First-principles data

* Ba2SrRuO6 (Fm-3m): r2SCAN meta-GGA unscreened plasma energy of free electrons 1.26 eV, lowest plasmon 0.67 eV, width of clear window above plasmon 0.85 eV, sunlight absorbed by an opaque piece 80 %, daylight through a 10 nm film 68 %, mean interband ε2 from 800 to 2500 nm 0.43
* SrLa2Pd9 (R-3m): r2SCAN meta-GGA unscreened plasma energy of free electrons 2.48 eV, least unscreened plasma energy over polarisations 1.43 eV, lowest plasmon 9.14 eV, plasmonic quality −ε1/ε2 at 633 nm 0.13, sunlight absorbed by an opaque piece 44 %, daylight through a 10 nm film 25 %
* La2ZnN2 (I4/mmm): r2SCAN meta-GGA unscreened plasma energy of free electrons 4.26 eV, least unscreened plasma energy over polarisations 3.56 eV, lowest plasmon 3.11 eV, width of clear window above plasmon 0.00 eV, plasmonic quality −ε1/ε2 at 633 nm 0.19, sunlight absorbed by an opaque piece 54 %
* CaIn6Ga (P4/mmm): r2SCAN meta-GGA unscreened plasma energy of free electrons 6.97 eV, least unscreened plasma energy over polarisations 6.59 eV, lowest plasmon 11.45 eV, plasmonic quality −ε1/ε2 at 633 nm 1.9, sunlight absorbed by an opaque piece 15 %, daylight through a 10 nm film 16 %